DFT results

## VAgCd2 (P4/mmm)
PBEsol results
density of states within about 0.4 eV of the Fermi level: 0.621 states/eV per atom
largest spin moment on one atom: 2.517 μB

## tetragonal Hf3Te2 (I4/mmm), under uniaxial strain of +0.75% in the [100] direction
LDA results
density of states within about 0.2 eV of the Fermi level: 0.486 states/eV per atom

## triclinic C14H8Hg2I4S6 (P-1), (001) biaxial strain, ε = +2.25%
HSE06+D3 results
calculated smallest direct gap: 2.771 eV
energy relative to the unstrained cell: 0.148 meV/atom
mean in-plane stress, positive in tension: 0.199 GPa

## monoclinic SrPb5Te6 (C2/m), (001) biaxial strain, ε = +3%
revPBE0 results
calculated smallest direct gap: 2.197 eV

## orthorhombic CaPdF5 (Immm)
PBEsol results
density of states within about 0.2 eV of the Fermi level: 0.241 states/eV per atom

## MgAg2C2O6 (P-3)
HSE06+BSE results
binding energy of the lowest direct exciton: 1.175 eV
energy of the lowest bright exciton: 3.146 eV
refractive index at 589 nm with excitons: 1.830

## trigonal CsGeBiCl6 (P312)
r²SCAN results
mean electron effective mass: 0.87 electron masses

## hexagonal Cd4Pd2GaAl (P-6m2), (0001) biaxial strain, ε = +2.4%
PBEsol results
density of states within about 0.2 eV of the Fermi level: 0.251 states/eV per atom
mean in-plane stress, positive in tension: 4.792 GPa

## orthorhombic Pt2Ni2AgRu3 (Pmm2)
PBEsol results
remark: doubtful: it relaxed to a cell whose proportions differ from the given one's by over 8%
density of states within about 0.4 eV of the Fermi level: 1.226 states/eV per atom
energy relative to the I4mm order: -69.73 meV/atom

## trigonal SrIr2O6 (P-31m), under uniaxial strain of +1.5% in the [0001] direction
r²SCAN results
volume: 14.2 Å³ per atom

## rhombohedral Cs3MoO3Br3 (R3)
WC results
remark: doubtful: it includes the strain energy of another functional's geometry
formation energy: -1.84 eV per atom

## Na2InGaSe4 (I-4)
HSE06 results
formation energy: -0.97 eV per atom

## triclinic C12H16NiO2S8 (P-1), under 4 GPa
rVV10 results
remark: doubtful
hole mass (harmonic mean over directions): 1.220 m_e

## In4AlN4As (R3m), +2.4% uniaxial strain along [0001]
r²SCAN results
volume: 16.8 Å³ per atom

## RbYBiH (R3m)
PBEsol results
remark: doubtful
hole mass (harmonic mean over directions): 1.493 m_e

## hexagonal Mo4AuGeC2 (P-6m2)
r²SCAN results
remark: without LO-TO splitting
highest zone-center phonon frequency: 606 cm⁻¹